formula  system  method  remark  PAW-sphere p spin population of the atom [electrons]
ferroelectric orthorhombic HfO$_2$  C-on-O substitution adjacent to a Ti-on-Hf substitution, charge -1, spin 1/2, on the O site with 3 Hf at a mean 2.10 Å, about C1 symmetry, nucleus: O with 3 Hf at 2.08 to 2.18 Å and 1 Ti at 2.38 Å, 2.79 Å from the atom with the most spin  DFT-HSE06  this charge is never the stable one; the electron may be partly the host's own  0.020